Computed values

a-Ga2O3:Cl_i (where at charge -1 it settles as chloride, Cl forming 2.37 Å and 2.46 Å bonds to Ga, Fermi level at the bottom of the conduction band, ½Cl2 as the reference state) was studied in HSE06 (relaxed in HSE06) (remark: a learned potential made the glass; not checked against measurements; one site in one model; includes a lasting rearrangement of the glass), where its defect formation energy, q = -1 equals -1.39 eV.
Within HISS, interstitial Si near the interface of HfO2/SiO2 on Si(001) (2.5 Å into the amorphous HfO2 from interface 2, the first interface of SiO2 with HfO2, bonded to 1 Hf + 3 O at charge +2, bonded to 1 Hf + 3 O at charge 0, Fermi level at the VBM of Si, against Si) (remark: one site in one model; includes a wider rearrangement of the stack; not converged with the cell's size; not checked against measurements) is found to have a formation energy (q = +2) of -0.89 eV.
interstitial O2 in a-InGaZnO with In:Ga:Zn = 2:1:3 (for E_F at the CB minimum and a reservoir of O2 gas, at the edge of a void where it settles at charge 0 as triplet O2, one O having zero metal coordination and its partner attached to Zn at 2.39 Å) was studied in HISS (remark: a learned potential made the glass; not checked against measurements, and a related check on crystals missed; without dispersion; one site in one model), where its defect formation energy, q = -2 equals -0.90 eV.
Within DD-PBE0, interstitial O in amorphous In-Ga-Zn-O with an In:Ga:Zn atomic ratio of 1:2:1 (at a site where it rests at charge 0 as a peroxide ion, with O bonded to Ga at 1.93 Å, Zn at 1.99 Å, and O bonded to Ga at 1.84 Å, Fermi level at the conduction band minimum, against ½O2) (remark: a learned potential made the glass; not checked against measurements, and a related check on crystals missed; a single hole may be bound too weakly; one site in one model) is found to have a defect formation energy, q = -1 of -0.45 eV.
Within r2SCAN, interstitial oxygen close to the interface between HfO2 and GaN(0001) (5.4 Å into the GaN from interface 2, the N face, (000-1), of GaN against HfO2, bonded to 4 Ga at charge +2, bonded to 2 Ga + 1 N at charge 0, Fermi level at the VBM of GaN, against O2 molecules) (remark: one site in one model; not checked against measurements) is found to have a formation energy (q = 0) of 1.59 eV.
V_O near the interfaces of a Hf0.5Zr0.5O2/SiO2 bilayer on Si(001) (0.9 Å into the amorphous SiO2 from interface 2, the first interface of SiO2 with Hf0.5Zr0.5O2, at a site bonded to 1 Si + 1 Zr, Fermi level at the VBM of Si, against O2 molecules) was studied in HISS (remark: one site in one model; not checked against measurements), where its formation energy (q = +1) equals 6.11 eV and its formation energy (q = 0) equals 6.37 eV.
Within rev-vdW-DF2, adsorbed Ni(CH2CHCH2)(CH2CCH2) on the Ni-terminated δ-phase Ni2Si(100) slab (lattice parameters b < a < c) with a preadsorbed SiCl coverage of 8.6 nm⁻² (1.05 nm² of surface per periodic cell) (remark: this method missed its lab check on clean surfaces; the surface itself rearranges; the layer rearranges into a lower form than its reference; an adsorbed state may be short-lived) is found to have a formation energy referenced to solid Ni and gas-phase CH4 and H2 of 8.32 eV.
In on Si's site near the interface of amorphous SiO2 on amorphous InGaZnO4 (2.1 Å into the amorphous SiO2 from interface 1, at a site bonded to 4 O, Fermi level at the VBM of amorphous InGaZnO4, against tetragonal In and Si) was studied in HSE06 (remark: one site in one model; includes a wider rearrangement of the stack; not converged with the cell's size; its depth differs with its charge; a hybrid's energy for a metal is a doubtful reference; not checked against measurements), where its formation energy (q = +1) equals 6.03 eV.
CH3N(CH2)CH3 on Al/Ru-terminated RuAl(110) was studied in rev-vdW-DF2 (remark: this method missed its lab check), where its formation energy (gas-phase references: CH4, NH3, H2) equals 1.93 eV.
Within optB88-vdW//rev-vdW-DF2, an adsorbed H atom on the Si-terminated Mo3Si(110) surface precovered with 5.9 O atoms/nm² (1.35 nm² of surface per periodic cell) (remark: the same calculation in rev-vdW-DF2 missed its lab check on clean surfaces) is found to have a formation energy referenced to gas-phase H2 of -0.06 eV and a shift in adsorption energy vs. the clean surface (positive if weaker) of -0.03 eV.
CHCN* on Al/Cu-terminated θ-CuAl2(101) was studied in rev-vdW-DF2 (remark: this method missed its lab check), where its formation energy (gas-phase references: CH4, NH3, H2) equals 3.03 eV.
a-In2O3:O_i (at a site where it sits at charge 0 as a peroxide ion, one O bonded to In at 2.21 and 2.42 Å, the other O to In at 2.25, 2.32 and 2.56 Å, E_F at the CBM, referenced to ½O2) was studied in HISS (remark: a learned potential made the glass; not checked against measurements, and a related check on crystals missed; a single hole may be bound too weakly; one site in one model), where its defect formation energy, q = -1 equals -0.41 eV.